Simulation summary

1. tetragonal TiYSi (P4/nmm): r2SCAN+DMFT at 600 K with a fixed double counting minimum of the magnetic-ion character at the VBM and at the CBM (DMFT, 0 if gapless or if the gap is set by a wide band) 0.00 %
2. Y2Co5B4 (Fmmm): r2SCAN shear modulus of elasticity 108 GPa, elastic modulus 273 GPa
3. tetragonal Al5Ni2Nd3 (P4/mbm): r2SCAN+rVV10 (remark: 4f moments left out) net magnetization 0.00 μB/atom
4. orthorhombic NiTmGe3 (Cmmm): r2SCAN+rVV10 heat of formation -0.61 eV/atom
5. rhombohedral Al2Zn3Te6 (R3): r2SCAN theoretical E_gap 2.08 eV
6. HfCoGa (P-62m): r2SCAN (remark: the magnetic order is undecided) largest atom-resolved magnetic moment 0.90 μB, saturation magnetic polarisation J_s 0.07 T, magnitude of the spin polarization at the Fermi level 0.00 %, energy by which FM order is favored over the best competing order -19 meV per magnetic atom
7. ZnCo2O3(O2) (C2/m): r2SCAN, under hydrostatic pressure bulk modulus from hydrostatic compression 118 GPa
8. tetragonal Co4Fe3Si (I4/mmm): r2SCAN+DMFT at 600 K with a fixed double counting minimum of the magnetic-ion character at the VBM and at the CBM (DMFT, 0 if gapless or if the gap is set by a wide band) 0.00 %